Q: What does HSE06 hybrid DFT give for a (101) film of Pt4Au (about 10 Å thick ({531} on the underlying cubic axes))?
A: The work function is 5.20 eV.

Task: estimate the HSE06 hybrid DFT result for a (100)-oriented surface of calcium rhodium cobalt phosphide (CaRhCoP2) [I-4m2, tetragonal] (3.9 Å thick layer) (remark: doubtful).
Answer: work function 3.88 eV

Q: What does r2SCAN+rVV10+SOC give for the (001) surface of Ta2WC3 [I4/mmm] (6.6 Å film)?
A: The work function is 3.65 eV.

Task: estimate the HSE06 hybrid DFT result for the (10-11) intermetallic WRh3 surface [P63/mmc, hexagonal] (12.7 Å thick layer).
Answer: work function 4.63 eV

Q: What does DFT (PBEsol) give for the (100) intermetallic Zr8Au surface [I4/mmm, tetragonal] (4.8 Å thick layer)?
A: The work function is 3.49 eV.

Q: What does r2SCAN meta-GGA give for the (100) surface of BaFeCoP2 [I-4m2] (5.6 Å film) (remark: doubtful)?
A: The work function is 3.51 eV.

Q: What does r2SCAN+SOC give for the (110) intermetallic Ca5ZnIn4 surface [P4/mmm, tetragonal] (8.0 Å thick layer) (remark: doubtful: the cells may differ in a second way, such as a distortion that only some of them made, so their differences needn't come from the stated change)?
A: The work function is 3.46 eV.

Q: What does HSE03 give for a (110)-oriented surface of niobium selenide (Nb5Se4) [I4/m, tetragonal] (7.0 Å thick layer)?
A: The work function is 3.60 eV.

Task: estimate the r2SCAN+SOC result for a (11-20)-oriented surface of scandium hafnium nitride (ScHfN2) [R-3m, rhombohedral] (6.3 Å thick layer).
Answer: work function 3.05 eV

Task: estimate the TM result for the (001) intermetallic PdCu2 surface [I4/mmm, tetragonal] (13.4 Å thick layer).
Answer: work function 4.51 eV

Task: estimate the r2SCAN+SOC result for the (100) intermetallic Rh3Pt7 surface [C2/m, monoclinic] (13.7 Å thick layer).
Answer: work function 4.86 eV

Q: What does HSEsol give for the (100) intermetallic MgPdGa surface [Pnma, orthorhombic] (8.7 Å thick layer)?
A: The work function is 3.64 eV.